Computed values

| formula | space group | case | theory | result |
|---|---|---|---|---|
| cubic Co7Hf4Ge6 | Im-3m | fixed Ti4Co7Ge6 cell | GGA-PBEsol | mean distance to the nearest neighbour 2.432 Å; mean distance from the Hf site to its 12 nearest neighbours 2.699 Å |
| rhombohedral GaB2N3 | R32 | fixed AlB2N3 cell | r2SCAN+D3(BJ) | mean distance to the nearest neighbour 1.525 Å; mean distance from the Ga site to its 3 nearest neighbours 1.735 Å |
| tetragonal TlAlCdTe4 | I-4 | fixed CdAlInTe4 cell | r²SCAN | mean distance to the nearest neighbour 2.700 Å; mean distance from the Tl site to its 4 nearest neighbours 2.890 Å |
| trigonal MoReTi2S8 | P3m1 | applied [11-20]–[1-100] shear of +4.5% | PBE+D3(BJ) | mean distance to the nearest neighbour 2.392 Å; shortest distance from Mo to its first shell of neighbours 2.398 Å; longest distance from Mo to its first shell of neighbours 2.442 Å |